Calculated properties

## α-cristobalite SiO2(101) surface with 4.9 single silanol groups per nm², band of the Si-O stretch of OH bonded to Si (mixed with the motion of the slab's own bonds; 2 modes per cell) at the reacting site after the step O-H* + Si(nPr)Cl3 → O-SiCl3* + C3H8, cell covering 1.6 square nanometres
rev-vdW-DF2 results
remark: such values missed their lab check in r2SCAN+rVV10; the product may have lower forms
harmonic freq. (intensity-weighted avg.): 945 cm-1

## Al- and Ta-codoped o-ZrO2 (Pca2₁), Al at 6.25% and Ta at 6.25% of the cation sublattice, coherent with the (001) plane of the polar phase at +2% biaxial strain, in its own most stable orientation, one SQS supercell (Zr28Al2Ta2O64)
r2SCAN+rVV10 results
Q_Bader(Al), mean: 2.60 e
Q_Bader(Zr), mean: 2.69 e
Q_Bader(Ta), mean: 3.03 e
Q_Bader(O), mean: -1.35 e

## glassy Sc2O3, one triplet O2 molecule
r2SCAN+rVV10 results
remark: not checked against measurements; a learned potential made the glass; the search can miss sites where the gas takes an electron or reacts; in some cells the gas is partly an ion, which semilocal DFT favours, or some of the gas's spin passes to the glass
median lowest-site insertion energy E_ins (5 cells, free-gas reference, negative = bound): 1.32 eV
ZPE-corrected solution energy at the most stable site (relative to the free gas, negative if bound, median of 5 cells): 1.38 eV

## glassy WO3, one H2 molecule, single-cell bottleneck, center-to-nearest-atom distance 3.17 Å in the pristine glass, closest approach 3.09 Å between H and O
PBE0-D3(BJ) on r2SCAN+rVV10 geometries results
remark: not checked against measurements; a learned potential made the glass; its cells are open ones, with large voids; a lower path may be missing; the top is approximate, as no saddle converged
activation energy of permeability (peak of the lowest-barrier path across the glass, gas-phase reference): -0.07 eV
diffusion activation energy E_D (maximum along the most favourable pathway through the glass, measured from the most stable site): 0.07 eV

## Ti-doped polar orthorhombic ZrO2 (Pca2₁) with Ti on 12.5% of cation sites, coherent with the (001) plane of the polar phase at 0% biaxial strain, in its own most stable orientation, one SQS supercell (Zr28Ti4O64)
r2SCAN+rVV10 results
remark: not checked against measurements
theoretical electronic band gap (counting any defect levels): 3.4 eV

## bixbyite yttrium oxide, cobalt atom occupying an yttrium lattice site, charge -2, spin 1, on the Y site with 6 O at a mean 2.28 Å, about C1 symmetry, nucleus: O with 4 Y at 2.24 to 2.30 Å, 3.74 Å from the atom with the most spin
HSE06 hybrid DFT results
PAW-sphere p spin population of the atom: -0.006 electrons

## AlN (aluminum nitride), gold atom occupying an aluminum lattice site, charge -1, spin 1/2, about C3v symmetry, nucleus: Al with 4 N at 1.89 to 1.91 Å, 4.96 Å from the atom with the most spin
r2SCAN on HSE06 geometries results
quadrupole coupling constant C_Q(²⁷Al): 1.56 MHz
Voronoi atomic spin population ρ: 0.007 electrons

## cubic diamond (carbon), sulfur–vacancy pair, charge -1, spin 1/2, about D3d symmetry, nucleus: C with 4 C at 1.54 to 1.56 Å, 4.42 Å from the atom with the most spin, mean of 6 alike
HSE06 hybrid DFT results
¹³C hyperfine tensor eigenvalue with the smallest absolute value: 6.50 MHz
¹³C hyperfine principal value A_2 (intermediate in magnitude): 6.69 MHz
principal ¹³C hyperfine coupling constant of largest magnitude: 9.83 MHz
core spin-polarisation contribution to the ¹³C Fermi contact term: -0.81 MHz

## the reaction MoH2(EtCp)2* → MoH(EtCp)2* + H* on Mo(110) precovered with 9.1 CO per nm², 1.75 nm² cell
rev-vdW-DF2 results
remark: this method missed its lab check on clean surfaces' barriers
apparent activation barrier, referenced to the gas-phase reactant: -2.85 eV
difference in gas-referenced transition-state energy between the covered and clean surfaces (covered − clean): 1.77 eV

## thermal ALD of Cu on Cu(111) from CpCu(P(CH3)3), then O2, doses: 10 Pa for 2 s then 100 Pa for 10 s, with 5 s purges
a mean-field microkinetic model on optB88-vdW//rev-vdW-DF2 (worse than guessing on published processes) results
remark: this model missed its lab check; the growth of metal is probably false, as such processes give oxides; the precursor already loosens a ligand as it lands; the model has no sink for the precursor's carbon, so any that stays limits growth; no sign that the precursor is stable; saturation is unsure, as dense layers rebuild the surface; the window has gaps
upper bound of the ALD temperature window, 50–400 °C scan: 400 °C

## BiSbTe3 in P2/m, no. 10, platinum in an interstitial position, chemically ordered alloy
r2SCAN+rVV10 results
shortest Pt–Sb bond length, q = 0: 2.55 angstrom

## diffusion of Ag along the (11-21)[1-100] symmetric tilt GB in hcp Ru
r2SCAN meta-GGA results
remark: this method missed its lab check
migration energy of the Ag–vacancy pair on Ru sites along [1-100]: 1.73 eV
migration energy of the Ag–vacancy pair on Ru sites along [11-2-6]: 1.74 eV

## gas-phase addition reaction of VOCl3 with BCl3 giving V(BCl2O)Cl4
ωB97M-V//ωB97X-D3(BJ) results
transmission coefficient κ (Eckart tunneling, highest TS, 100 °C): 1
transmission coefficient κ (Eckart tunneling, highest TS, 200 °C): 1
transmission coefficient κ (Eckart tunneling, highest TS, 300 °C): 1
transmission coefficient κ (Eckart tunneling, highest TS, 400 °C): 1

## gaseous TePhCl, name: chloro(phenyl)tellurium
ωB97M-V//ωB97X-D3(BJ) results
Te 5p AO contribution to the excess-electron MO (optimized anion): 67 %
Cl 3p AO contribution to the excess-electron MO (optimized anion): 27 %
r_rms (added-electron orbital, anion at its optimized geometry): 2.1 angstrom

## Ru at the coincidence interface of Cu(111) with two sheets of 2H-MoS2, area per solute 1.04 nm², supercell with 19:12 surface cells, rotation angle 6.6°, in-plane strains in MoS2 of -0.2% and -0.2%
r2SCAN+rVV10 results
remark: not checked against measurements; an idealized interface, with no sites tried inside the MoS2; includes a transfer of charge that parted faces wouldn't have
fracture-surface segregation energy of a solute from a substitutional site in bulk Cu to the MoS2 fracture surface, negative if bound: 2.83 eV

## monolayer PbS (SnS type), with the ferroelectric distortion removed, ferroelectric-phase lattice kept
DFT-LDA results
remark: not checked against measurements; it has no polar well
total energy minus that of the polar form: 0.00 meV per 4-atom cell